Simulation summary

YScIrNi(110) surface (F-43m), thickness t = 11.6 Å
functional: HSE06
computed E_gap: 0.0 eV

Fe6SiGe2(10-10) surface (P-62m), thickness t = 16.7 Å
functional: HSEsol
computed E_gap: 0.0 eV

CuHg2BS4 (C2)
functional: vdW-DF-cx
computed E_gap: 0.4 eV

Cd3S2Te(010) surface (Imm2), thickness t = 12.8 Å
functional: r2SCAN+D3(BJ)-ATM+SOC
computed E_gap: 1.3 eV

BaHOCl (Pnma)
functional: HSE12
computed E_gap: 7.1 eV

WTe3 (P21/m)
functional: r2SCAN+rVV10
computed E_gap: 0.0 eV

Ru4Ni3PtAl8 (I4/mmm)
functional: r2SCAN-L
computed E_gap: 0.0 eV

In3GaBNP4 (Cm)
functional: PBEsol
computed E_gap: 0.0 eV

K2Ni4Te3Se (Amm2)
functional: HISS
computed E_gap: 0.0 eV

ordered Cs0.5Rb0.5BiH (P1)
functional: r2SCAN
remark: doubtful
computed E_gap: 0.2 eV

AgAsS(001) surface (Pnma), thickness t = 5.9 Å
functional: PBEsol
computed E_gap: 0.0 eV

AuTlBr4 (C2/m), free-standing 2D crystal, 2L
functional: rVV10
computed E_gap: 0.8 eV